{"formula": "C₈H₁₀FeN₄O₆S₂", "sg": "P1̄", "xc": "r²SCAN+rVV10", "VB1–VB2 splitting in the spin channel of the VBM [eV]": 1.42, "depth of the opposite-spin valence-band top below the VBM [eV]": 1.15}
{"formula": "LiPdH₂F₈", "sg": "P1̄", "xc": "r²SCAN+rVV10", "avg. Bader vol. (Li) [Å3]": 3.0, "avg. Bader vol. (Pd) [Å3]": 9.7, "avg. Bader vol. (H) [Å3]": 1.1, "avg. Bader vol. (F) [Å3]": 14.1}